According to HSE06, Pb6STe5 (space group C2/m) (+2% biaxial strain in the (010) plane, other dimensions held) has a computed band gap of 1.09 eV.
At the HSE06 level, hexagonal GeSb4Te7 (space group P-3m1) shows a computed band gap of 0.55 eV. In the lab, GeSb4Te7 (amorphous) shows an optical gap of 0.5 eV (film, optical transmission).
According to GW (G0W0@r2SCAN), the rubidium scandium gallium fluoride RbScGaF7 (space group Imma) has a computed band gap of 9.21 eV.
According to r2SCAN, BaAu2SnSeS3 (space group P1) has a computed band gap of 0.92 eV.